Task: estimate the AM05 result for Ba3S2Te in P-3m1.
Answer: lowest optical phonon at the zone centre (negative if imaginary) 56.65 cm⁻¹